Simulation summary

With hybrid DFT (HSE06), we obtain for orthorhombic RbAu3Ga2 [Pnma, No. 62] (r2SCAN-optimized geometry with lattice parameters b < c < a) a product ρλ of resistivity and mean free path (constant mean free path, along a) of 35.3 ×10⁻¹⁶ Ω m², a product ρλ of resistivity and mean free path (constant mean free path, along b) of 18.8 ×10⁻¹⁶ Ω m², a product ρλ of resistivity and mean free path (constant mean free path, along c) of 60.2 ×10⁻¹⁶ Ω m² and a product ρλ of resistivity and mean free path (constant mean free path, from the conductivity's mean over directions) of 30.6 ×10⁻¹⁶ Ω m².
Calculations on MgZn2-type YRe2 (r2SCAN-relaxed structure) with hybrid DFT (HSE06) yield a product ρλ of resistivity and mean free path (constant mean free path, along a) of 16.7 ×10⁻¹⁶ Ω m², a product ρλ of resistivity and mean free path (constant mean free path, along c) of 11.3 ×10⁻¹⁶ Ω m² and a product ρλ of resistivity and mean free path (constant mean free path, from the conductivity's mean over directions) of 14.4 ×10⁻¹⁶ Ω m².